First-principles data

Calculations on Sr₅CrN₅ [C2/m] with DFT-r2SCAN yield a heat of formation of -0.97 eV/atom.
Calculations on Ta₂VRh₉ [P4/mmm] with DFT-r2SCAN yield an average interband ε₂ between 800 and 2500 nm of 43.
With DFT-r2SCAN, we obtain for Ti₂Fe₃Sn [P6₃/mmc] a magnetization M of 0.71 μB per atom.
Calculations on SrVN₂ [P2₁/c] with DFT-r2SCAN yield a bulk modulus B0 of 97 GPa.
Calculations on SrCuN [Pnma] with r2SCAN+SOC yield a valence-band spin splitting of 0.00 meV, a spin-splitting parameter α of the valence band of 0.00 eV Å, a conduction-band spin splitting of 0.00 meV and a CB spin-splitting coefficient α of 0.00 eV Å.
Calculations on YScPt₄Si₂ [Amm2] with DFT-r2SCAN yield an Y 4d PDOS at EF (states/eV/Y atom) of 0.27, a Sc 3d PDOS at EF (states/eV/Sc atom) of 0.37, a Pt 5d PDOS at EF (states/eV/Pt atom) of 0.13 and a Si 3p PDOS at EF (states/eV/Si atom) of 0.29.
Calculations on BaPd₂PtAs₂ [I4/mmm] with DFT-r2SCAN yield a worst-axis resistivity scaling figure of merit ρ0 × λ of 24.2 ×10⁻¹⁶ Ω m².
With DFT-r2SCAN, we obtain for Ti₆RhPd₅ [Immm] a single-crystal elastic constant C44 of 79.8 GPa, a single-crystal elastic constant C55 of 106 GPa and a single-crystal elastic constant C66 of 79.3 GPa.
With DFT-r2SCAN, we obtain for LaNiPdP₂ [P4/nmm] a modulus of elasticity in shear of 66.4 GPa, a Young's modulus of elasticity of 171 GPa, a Poisson ratio (ν) of 0.29, a crystallographic density Dx of 7.32 g/cc, a K of 136 GPa and a universal anisotropic index of 0.25.
With DFT-r2SCAN, we obtain for ZrFe4Cu [F-43m] a modulus of elasticity in shear of 74.9 GPa, a Young's modulus of elasticity of 192 GPa, a Poisson ratio (ν) of 0.28, a crystallographic density Dx of 7.70 g/cc, a K of 146 GPa and a universal anisotropic index of 0.36.
With DFT-r2SCAN, we obtain for YbOs₂P₂ [I4/mmm] an Yb 5d PDOS at EF (states/eV/Yb atom) of 0.27, an Yb 4f PDOS at EF (states/eV/Yb atom) of 0.92, an Os 5d PDOS at EF (states/eV/Os atom) of 0.33 and a P 3p PDOS at EF (states/eV/P atom) of 0.088.
With r2SCAN+rVV10, we obtain for K2DyTmTe4 [P2/m] an energy separation between the two highest valence bands of 0.00 eV.